{"formula": "rhombohedral Bi2SbTe", "sg": "R-3m, no. 166", "case": "(11-20) surface, 11.5 Å film", "xc": "r²SCAN", "remark": "doubtful", "DOS near EF (about ±0.2 eV) [states/eV per atom]": 0.226}
{"formula": "orthorhombic Nb2B3", "sg": "Cmcm, no. 63", "case": "(001) surface, 4.7 Å film", "xc": "PBEsol", "remark": "doubtful", "DOS near EF (about ±0.2 eV) [states/eV per atom]": 0.418}
{"formula": "Ti2GaN MAX phase", "case": "(10-10) surface, 12.9 Å film", "xc": "HSE06", "DOS near EF (about ±0.2 eV) [states/eV per atom]": 0.502}
{"formula": "monoclinic Au8InSn2", "sg": "C2/m, no. 12", "case": "(001) surface, 6.4 Å film", "xc": "vdW-DF", "DOS near EF (about ±0.2 eV) [states/eV per atom]": 0.389}
{"formula": "rhombohedral Ni2Se3", "sg": "R-3c, no. 167", "case": "(10-11) surface, 7.5 Å film", "xc": "HSE06", "DOS near EF (about ±0.2 eV) [states/eV per atom]": 0.397}
{"formula": "Zr2AlSi2", "case": "(100) film, about 8 Å thick (on the ordered crystal's own axes), with In for the outermost Al", "xc": "HSE06", "DOS near EF (about ±0.2 eV) [states/eV per atom]": 0.469}
{"formula": "tetragonal Ti4VFe5", "sg": "P4/mmm, no. 123", "case": "(110) surface, 8.2 Å film", "xc": "r²SCAN", "remark": "doubtful", "DOS near EF (about ±0.2 eV) [states/eV per atom]": 0.747, "spin polarization ratio near the Fermi energy [%]": -32.10, "highest spin moment of any atom [μB]": 2.608}
{"formula": "tetragonal BaSr4Zn", "sg": "P4/mmm, no. 123", "case": "(110) surface, 8.5 Å film", "xc": "r²SCAN+SOC", "remark": "doubtful", "DOS near EF (about ±0.2 eV) [states/eV per atom]": 1.237}